Calculated properties

| compound | space group | case | functional | remark | result |
|---|---|---|---|---|---|
| CH₃CCH* → CH₃CC* + H* on Co(0001) | - | - | optB88-vdW//rev-vdW-DF2 | not checked against measurements | reaction energy with each species adsorbed separately 0.24 eV |
| neutral Sr atom interacting with a neutral Y atom in vacuum | - | lowest electronic state found, relative to the separate atoms | scalar-relativistic CCSD(T) | not checked against measurements | interatomic potential energy U(r) at r = 1 Å 209.8 eV; interatomic potential energy U(r) at r = 1.1 Å 142.9 eV; interatomic potential energy U(r) at r = 1.2 Å 98.13 eV; interatomic potential energy U(r) at r = 1.3 Å 67.86 eV; interatomic potential energy U(r) at r = 1.4 Å 47.52 eV; interatomic potential energy U(r) at r = 1.5 Å 33.53 eV |
| β-Si3N4(0001) with 6.0 NH2 and 6.0 NH per nm² | - | surface N atom (bonded to Si, and to Mo of the adsorbate; accepting an H bond from N; level with the adsorbate-free surface's top heavy atom) beside the adsorbed product of the step N-H* + MoCl5 → N-MoCl4* + HCl, coverage 0.67 per nm² | r2SCAN+rVV10 | the product may have lower forms | length of the N–Si bond 1.75 angstrom; N–Mo(ads) bond length 1.72 angstrom; H···A hydrogen-bond length (accepted from N) 1.91 angstrom |
| wurtzite aluminum nitride | P6₃mc | Cl substitutional on N, charge -1, spin 1/2, about Cs symmetry, nucleus: N with 4 Al at 1.87 to 1.92 Å, 3.65 Å from the atom with the most spin, mean of 2 alike | r2SCAN on HSE06 geometries | - | ¹⁴N NQCC 0.29 MHz; N↑ − N↓ in the atom's Voronoi cell 0.034 electrons |
| amorphous HfO₂ with 6.7 OH/nm² | - | reaction [C4H9S]* + Hf(NMe2)4 → NMe2* + [C4H9S]Hf(NMe2)3 (Hf(NMe2)4 = tetrakis(dimethylamido)hafnium) at a full inhibitor layer of butanethiol (bound by BuSH + OH* → C4H9S* + H2O; 3.3 per nm²), less one molecule per cell,, 1.19 nm² cell | r2SCAN+rVV10 | not checked against measurements; one patch of a glass that a learned potential made; other bonds change too | ΔE_rxn (separated reactants → separated products) 0.43 eV |
| Ir | Fm-3m | Br migration by the interstitial mechanism | PBEsol + harmonic transition-state theory on rescaled r2SCAN geometries and vibrations | not checked against measurements; the small cell strains the interstitial, raising its energy; the small cell strains the saddle, raising its energy; most of the impurity would be trapped at vacancies, so a measured diffusivity would be lower | common logarithm of the diffusion constant in m² s⁻¹ at 100 °C -23.1; common logarithm of the diffusion constant in m² s⁻¹ at 400 °C -15.4; common logarithm of the diffusion constant in m² s⁻¹ at 800 °C -11.9; diffusion activation energy Q (from the slope of the Arrhenius plot at 400 °C) 1.28 eV; log10 of the diffusion pre-exponential factor D0 (m²/s) at 400 °C -5.9 |
| borosilicate glass (BSG) with 4 B atoms per 15 Si atoms (Si₃₀B₈O₇₂ cell) | - | reaction Si-O + H2O → Si-OH + H-O of one molecule with one Si-O bond, at one 1.63 Å bond picked for a low transition state and for a low product, with the attacked Si bonded to 4 O, and the leaving O to 1 B and 1 Si at an angle of 137° to the bond, in the product | r2SCAN+rVV10 | the glass is a bond-switching model | Si–O distance (attacked atom to leaving atom) 2.91 angstrom; d(Si–O) between the attacked atom and the O from the molecule 1.64 angstrom; d(O_molecule–H_transferred) 1.86 angstrom; r(leaving O···transferred H) 0.98 angstrom |
| non-crystalline In–Ga–Zn oxide with [In]:[Ga]:[Zn] = 1:1:2 | - | O atom (bonded to 1 Ga and 2 Zn; to 1 Ga and 3 Zn without the defect; 2.92 Å from the defect) at an O vacancy (charge 0; the missing O was bonded to 1 In and 2 Zn; nearest metals In at 1.8 Å, Zn at 1.8 Å, Zn at 2.2 Å, Zn at 2.8 Å and In at 3.4 Å) | LAK on r2SCAN geometries | such values missed their lab check; a learned potential made the glass | C_Q(¹⁷O) 2.83 MHz |
| defect complex V_O + 2 F near the heterointerface of an amorphous HfO₂ film on amorphous InGa₃Zn₂O₈ | - | 1.4 Å into the amorphous InGa3Zn2O8 from interface 1 | HISS | one site in one model; shallow levels aren't counted | stable charge state q for any EF in the a-InGa₃Zn₂O₈ gap 0.00 e |
| amorphous Ga-Zn oxide (Ga:Zn = 2:1) | - | O atom (bonded to 2 Ga and 2 Zn; 3.98 Å from the defect) at an O vacancy (charge 0; the missing O was bonded to 3 Ga; nearest metals Ga at 1.4 Å, Ga at 1.6 Å, Ga at 2.3 Å, Zn at 3.2 Å and Ga at 3.3 Å) | DFT (r2SCAN) | not checked against measurements; a learned potential made the glass; with the core hole its sign may differ | initial-state chemical shift of the O 1s binding energy from its mean in the defect-free film -0.01 eV; initial-state contribution to the O 1s binding energy shift, referenced to the same atom with no defect present 0.13 eV |
| clean Ru(0001) surface | - | reaction HfCp2Me2 → C12H15Hf* + H* (by C-H scission; HfCp2Me2 = bis(cyclopentadienyl)dimethylhafnium), 1.01 nm² cell | r2SCAN+rVV10 | - | C–H separation at the saddle point for the bond that breaks 1.45 angstrom; lower limit of the transition-state imaginary frequency 760 cm^-1 |
| lanthanum disilicide | I4₁/amd | Si self-interstitial | RPBE + defect scattering theory | not checked against measurements | average residual resistivity per at.% over crystal directions, dilute limit 21.2 μΩ cm per at.% |